First-principles data

Compound	System	Method	Remark	Result
OH-terminated amorphous SiO₂ (4.1 OH nm⁻²)	band of the bend of OH bonded to Si (mixed with the rock of CH3 bonded to N; the highest in wavenumber of 3 such; one mode per cell) at the reacting site before the step O-H* + O-SiMe2(NMe2)* → (O)2SiMe2* + HNMe2 (earlier: SiMe2(NMe2)2 binds at O-H and loses NMe2 as HNMe2), 1.5 nm² cell	r²SCAN+rVV10	such values missed their lab check in r2SCAN+rVV10; one small patch, and a learned potential made the glass	harmonic vibrational frequency 1143 cm-1
H/Si(110) (H-capped everywhere but the reacting site)	band of the Si-H stretch of SiH3 bonded to Si (one mode per cell) at the reacting site after the step SiH3Cl(g) → SiH3* + Cl* (at two bonded surface atoms (bare Si and bare Si)), 1.3 nm² cell	r²SCAN+rVV10	the product may have lower forms	harmonic vibrational frequency 2244 cm-1; anharmonic frequency (Morse estimate) 2167 cm-1; harmonic wavenumber after deuteration (H → D) 1618 cm-1